Calculated properties

compound & functional & VBO (film relative to the substrate) [eV] & expt. \\
\hline
AlP(100)/GaP(100) heterostructure, coincidence cell 2 & r²SCAN+rVV10 with HSE06 band edges & -0.67 & the interface of AlP with GaP (zincblende): valence band offset = 0.55 eV (GaP's edge is the higher) \\